Calculated properties

r2SCAN+rVV10 predicts that P21/c Sr2B2O5(001) on P-31m BaSb2O6(10-11), fit 2 has a work of separation W_sep of 1.06 J/m^2, a d_min (film–substrate) of 2.05 Å and an interface dipole Δ of -1.68 eV. r2SCAN+rVV10 predicts that a SrF₂ (111) [Fm3̄m]/Al₂O₃ (011̄2) [R3̄c] stack, lattice match 2 has a work of separation W_sep of 1.35 J/m^2, a d_min (film–substrate) of 1.75 Å and an interface dipole Δ of -1.58 eV. r2SCAN+rVV10 gives Fm-3m LaS(100) on P63/mmc MgMoN2(10-12) (remark: this method failed a lab check: work of separation) a work of separation W_sep of 1.74 J/m^2. r2SCAN+rVV10 predicts that P42/mnm TiO2(100) on P212121 BaGeO3(001) has a work of separation W_sep of 1.12 J/m^2, a d_min (film–substrate) of 1.96 Å and an interface dipole Δ of 3.35 eV.